DFT results

Q: What does rev-vdW-DF2 give for adsorbed NH3 + adsorbed F → adsorbed NH2 + adsorbed HF on Si-terminated Mo5Si3(110)?
A: The N-H distance in the transition state (breaking bond) is 1.41 Å, the H-F distance in the transition state (forming bond) is 1.12 Å, the magnitude of the transition state's imaginary frequency (rigid slab) is 552 cm-1, the net Bader charge on the adsorbate in the transition state is -0.63 e and the zero-point correction to the forward barrier is -0.14 eV.

Q: What does rev-vdW-DF2 give for the dissociation of adsorbed NH3 into adsorbed NH2 and H on I-precovered Mo(110) (6.2 I atoms per nm²) (A = 1.12 nm²)?
A: The N-H distance in the transition state (breaking bond) is 1.36 Å, the magnitude of the transition state's imaginary frequency (rigid slab) is 1367 cm-1, the net Bader charge on the adsorbate in the transition state is -0.34 e and the zero-point correction to the forward barrier is -0.18 eV.